Calculated properties

Formula	Space group	Case	Theory	Remark	Result
the gas-phase protolysis Hf(CH3O)4 + HI → Hf(CH3O)3I + CH3OH	-	-	ωB97X-D3(BJ)	-	length of the newly formed Hf–I bond in the first product 2.72 Å; Mayer bond order of the new Hf-I bond in the first product 0.94; Hirshfeld partial charge on the Hf atom of the first product 0.77 e; H–O internuclear separation for the new bond in the second-listed product 0.96 Å; Mayer bond order of the new H-O bond in the second product 0.98
Br-adsorbed W(110) (θ = 14.2 Br/nm², initially adsorbate-free surface)	-	removal of one surface atom as WBr4(g), 0.85 nm^2 surface supercell	rev-vdW-DF2//r²SCAN+rVV10	not checked against measurements; a rebuilt layer, which a real surface needn't reach; an upper bound	removal energy at the easiest site found, with any ligands taken from the surface 0.03 eV
monoclinic HfO2	P21/c, monoclinic	defect pair of a tin atom occupying a hafnium lattice site and the nitrogen interstitial, lowest-energy configuration for each charge state	hybrid DFT (HSE06)	not checked against measurements	thermodynamic transition level ε(-1/-3) relative to the valence band maximum at a hydrostatic volumetric strain of -1.5% 3.878 eV; thermodynamic transition level ε(-1/-3) relative to the valence band maximum at a hydrostatic volumetric strain of +1.5% 3.823 eV; ε(-1/-3) − E_VBM at -2% biaxial (001) strain 3.753 eV; ε(-1/-3) − E_VBM at +2% biaxial (001) strain 3.963 eV; ε(-1/-3) − E_VBM under [100] uniaxial stress at -1% strain 3.863 eV; ε(-1/-3) − E_VBM under [100] uniaxial stress at +1% strain 3.819 eV
short-circuited Ru(0001)/Pca2_1-Hf0.5Zr0.5O2(111)/Ru(0001) heterostructure	-	6 cation planes thick, ordered alloy, hcp Ru strained to fit the film, abrupt single-domain model, polarization counted from cubic fluorite, with Zn in place of all the outermost cations and 1 O removed for each outermost cation at its top interface, at the top electrode	RPBE on r²SCAN+rVV10 geometries	the same calculation in r2SCAN+rVV10 missed its lab check; includes any change in the interface's bonding	electron barrier change ΔΦ_n upon polarization switching (away from the electrode minus toward it) 0.31 eV
GaAs(110) whose top Ga and As atoms carry one OH and one H respectively	-	etch step *Ga + *AsH + HF(g) + NH3(g) → *Ga-F + *AsH-H + NH3(g) (HF splitting its H-F bond over Ga and AsH, with NH3 as the proton's relay), 1.35 nm^2 surface supercell	rev-vdW-DF2//r²SCAN+rVV10	not checked against measurements; the surface is metastable, as it has a lower form	co-adsorption energy of both molecules before reaction (negative if bound) -1.45 eV
YAG (Y3Al5O12)	-	bromine atom occupying an oxygen lattice site, Δμ_i = 0 for all elements, relative to the elemental phases	rev-vdW-DF2 with HSE06 band edges	not checked against measurements	defect formation enthalpy with the Fermi energy at midgap 5.88 eV; q minimizing the formation energy E_f(q) at E_F = E_g/2 above the VBM 1 e
transition state of the gas-phase abstraction Co(tmeda)Cl2 + OH → Co(CH3N(CH2)CH2CH2N(CH3)CH3)Cl2 + H2O	-	triplet path; tmeda: tetramethylethylenediamine	ωB97X-D3(BJ)	spin-contaminated	bond-breaking C···H distance 1.18 Å; MBO(C–H) for the breaking bond 0.76; bond-forming O···H distance 1.51 Å; Mayer bond order of the developing oxygen–hydrogen bond 0.21
(CH3)3CNH2 on NH-precovered Ir(111) (7.8 NH/nm²)	-	cell cross-section 1.03 nm^2	r²SCAN+rVV10//rev-vdW-DF2	the same calculation in rev-vdW-DF2 missed its lab check on clean surfaces; the layer has a lower arrangement that the search missed; it binds differently on the clean surface	ΔE_ads relative to the clean surface (positive = weaker adsorption) 1.11 eV